{"formula": "hydroxylated (-111) surface of monoclinic HfO2 (2.3 terminal OH/nm², 2.3 bridging OH/nm², 2.3 H2O/nm²)", "case": "surface Hf atom (bonded to 7 O; 2.0 Å below the adsorbate-free surface's top heavy atom) beside intact adsorbed Hf(NEtMe)4, adsorption density 0.76 nm⁻²", "xc": "PBEsol ΔSCF on r2SCAN+rVV10 geometries", "remark": "its lab check passed, but had no case like this; at best metastable, as a reacted form is lower; a bond of the surface opens; less sure for a transition metal in a compound", "ΔBE(Hf 4f7/2) vs. the substrate peak [eV]": 0.21}